Q: What does HSE give for MgRuAs in #189?
A: The average DOS within approximately ±0.2 eV of the Fermi level is 0.242 states/eV per atom.